Calculated properties

| crystal | system | theory | work function [eV] |
|---|---|---|---|
| Ca4Pt2Pd | (0001) film, about 8 Å thick (on the ordered crystal's own axes) | DFT (LDA) | 2.67 |